crystal  symmetry  method  static relative permittivity  observed
InNbO4  No. 30  DFT (r2SCAN)  19.2  -
Pd(AsF6)2  P-1  r2SCAN and r2SCAN+rVV10  4.2  -
Sr2SiO3Cl2  No. 87  DFT (r2SCAN)  8.6  -
BaInAlTe4  No. 125  r2SCAN and r2SCAN+rVV10  10.1  -
SrGe(PO4)2  C2/m  DFT (r2SCAN)  10.7  -
paramontroseite VO2  -  r2SCAN+U and HSE06  42.9  VO2 (monoclinic, P21/c): static permittivity 30 (low-temperature insulating phase, approximate)
MgF2  No. 141  DFT (r2SCAN)  4.4  MgF2 (P42/mnm): static permittivity 5.1 (ceramic, hot-pressed)
LiMnBO3  P-6  r2SCAN+U and HSE06  7.1  -
ZrSnO4  No. 119  DFT (r2SCAN)  11.0  -
K4Fe2O5  P21/c  r2SCAN+U and HSE06  8.6  -
SrPbGeO4  P212121  DFT (r2SCAN)  15.8  -
AgZn2GaO4  I-42m  DFT (r2SCAN)  9.9  -
AgInCr4Se8  No. 216  r2SCAN and HSE06  11.6  -
Tl3V5O14  P31m  DFT (r2SCAN)  23.3  -
La6TeO12  No. 148  DFT (r2SCAN)  17.3  -
CdCN3H6I3  No. 9  r2SCAN and r2SCAN+rVV10  6.3  -
Al4GeS7  No. 31  DFT (r2SCAN)  8.4  -
CdAs  No. 61  DFT (r2SCAN)  28.3  -
LiEuPS4  No. 142  r2SCAN and HSE06  7.0  -
CuFeSe2  No. 111  r2SCAN and PBEsol+U  18.8  -
BPS4  No. 23  r2SCAN and r2SCAN+rVV10  5.6  -
NaCuF3  No. 14  r2SCAN and HSE06  6.3  -
Mg2ScWO6  No. 1  r2SCAN+U and HSE06  17.8  -
LiBeAs  No. 129  DFT (r2SCAN)  15.1  -
NaSbP2S6  No. 4  DFT (r2SCAN)  14.2  -
ZnScRhO4  No. 74  DFT (r2SCAN)  13.2  -
In2(TeO3)3  No. 62  DFT (r2SCAN)  15.5  -
SrZn2WN4  No. 121  DFT (r2SCAN)  15.0  -
TiF3  No. 15  r2SCAN+U and HSE06  6.6  -
Ag2SbBS4  Pmn21  DFT (r2SCAN)  24.1  -
Cs2CuCl4  No. 62  r2SCAN+rVV10 and HSE06  6.2  -
La2Cu2O2TeS  No. 99  DFT (r2SCAN)  20.9  -